Computed values

DD-PBE0 on HSE06 geometries gives Sn on Ga's site next to interstitial O in beta-Ga2O3 (space group C2/m) (charge 0, spin 1/2, on the Ga site with 6 O at a mean 2.00 Å, about C1 symmetry, nucleus: Ga with 5 O at 1.83 to 2.22 Å, 2.22 Å from the atom with the most spin) (remark: this charge is never the stable one; the isotropic part lacks core polarization) a Fermi contact term for ⁶⁹Ga of -67.6 MHz and a dipolar hyperfine coupling T(⁶⁹Ga) (A∥ = A_iso + 2T) of -1.73 MHz.